DFT results

At the LAK on r2SCAN geometries level, an O atom (bonded to 1 In and 2 Zn; 2.93 Å from the defect) at interstitial H (charge -1; as H on metal; nearest metals Zn at 1.7 Å, Zn at 1.8 Å, Zn at 3.5 Å, Ga at 3.6 Å and In at 3.7 Å) in amorphous InGaZnO4 of low density (5.24 g/cm³) (remark: such values missed their lab check; a learned potential made the glass; usually not the lowest form at this charge; includes a lasting rearrangement of the glass) shows a quadrupole coupling C_Q of ¹⁷O of 3.10 MHz.